Computed values

Task: estimate the HSE06 result for ScF3 (space group Pnma).
Answer: calculated lowest direct bandgap 8.38 eV

Q: What does r²SCAN give for Fe2GaAl (space group #47)?
A: The volume per atom is 13.0 Å³/atom.

Q: What does r2SCAN+rVV10 give for Pd5As3 (space group #152)?
A: The E_f is -0.32 eV/atom.

Task: estimate the r2SCAN+rVV10 result for ZrSn2O4 (space group #129).
Answer: elastic shear modulus 48 GPa and E-modulus 118 GPa